Calculated properties

CaTa3ON5 [P1] | HSE06 | ε(0) 40
tetragonal CuHgZnGaTe$_4$ [I$\bar{4}$, no. 82] | HSE06 | calculated minimum vertical gap between the valence and conduction bands 1.16 eV | crystallographic density D$_x$ 6.35 g/cm3 | E$_{compound}$ − E$_{competing}$ phases 9 meV per atom
KHf4N5 [R-3m] | r²SCAN | mean atomic volume 13 Å^3/atom
monoclinic Cd$_2$GaNbO$_6$ [P2$_1$/c, no. 14] | r²SCANh (remark: without LO-TO splitting) | highest phonon wavenumber at q = 0 (without LO–TO splitting) 800 cm-1
trigonal LiZnInAsP [P3m1, no. 156] | HSE06 with spin-orbit coupling where it matters | m$_e$* 0.13 m0
rhombohedral SrHfAs$_2$ [R$\bar{3}$m, no. 166] | r²SCAN+rVV10 | mean atomic volume 24 Å^3/atom
tetragonal NiPt$_4$S$_5$ [P4$_2$/mmc, no. 131] | r²SCAN | crystallographic density D$_x$ 9.18 g/cm3 | E$_{compound}$ − E$_{competing}$ phases 21 meV per atom | cohesion energy 4.73 eV per atom
NiMnIn2O6 [P21/c] | r²SCAN+U | net magnetization 0.5 Bohr magnetons per atom
tetragonal Ta$_3$Nb$_6$H$_5$O$_7$ [P4/mmm, no. 123] | r²SCAN | ΔE$_f$ -1.4 eV per atom
trigonal Mg$_2$HgSe$_3$ [P3m1, no. 156], bands: hse06, direction: fastest, kelvin: 300, field: 100, length: 50 | ensemble Monte Carlo (on r²SCAN's valleys corrected by HSE06) | electron v$_d$,max 1.86 10⁷ cm/s | electric field to reach 90% of the maximum electron drift velocity 31 kV/cm | electron v$_{avg}$ from x = 0 to 50 nm under an applied field of 100 kV/cm 3.06 10⁷ cm/s | Monte Carlo electron mobility along the field 660 cm2/V·s
MgZn2-type ScTc$_2$, spin-orbit: if heavy | r²SCAN with the coupling to phonons | r2SCAN electronic specific heat coefficient γ, including any spin-orbit correction 20.54 mJ/(mol K²)
cubic CdGa$_6$As$_4$Se$_4$ [F$\bar{4}$3m, no. 216], (100)-oriented surface | r²SCAN+rVV10 (remark: may be polar) | surface energy σ 0.8 J m⁻²
monoclinic Cu$_2$Ge$_3$O$_8$ [C2/m, no. 12] | r²SCAN+U | max. atomic moment 0.73 Bohr magnetons | net magnetization 0.00 T | FM stabilisation energy against the most favourable competing order -3 meV per magnetic atom
PdP3 [Im-3], spin-orbit: if heavy | anisotropic Eliashberg theory in r²SCAN | superconducting transition temperature from anisotropic Eliashberg theory in r2SCAN, including any correction for spin-orbit coupling 7.7 K
cubic Ba$_3$Au$_2$Al$_2$O$_5$ [I2$_1$3, no. 199], temperature: 300 | r²SCAN | largest principal value of the lattice thermal conductivity tensor at 300 K calculated with the r²SCAN functional 1.06 W/mK | lattice contribution to the thermal conductivity at 300 K (directional average, single isotope per element, r2SCAN + BTE) 1.11 W/mK | four-phonon contribution to the total scattering rate of heat-carrying phonons at 300 K (BTE, r2SCAN) 6.0 % | r2SCAN BTE mean free path Λ$_{50}$ at 50% thermal conductivity accumulation at 300 K 5.7 nm | κ$_{ph}$,a (300 K, r2SCAN BTE) 1.06 W/mK | lattice contribution to the thermal conductivity along b at 300 K (Boltzmann transport, r2SCAN meta-GGA) 1.06 W/mK
SnGeS2 [P21/m], temperature: 600, bands: hse06, carriers: electrons, doping: 19 | r²SCAN's bands fitted to HSE06's (with spin-orbit coupling) | input bandgap (HSE06+SOC) 1.13 eV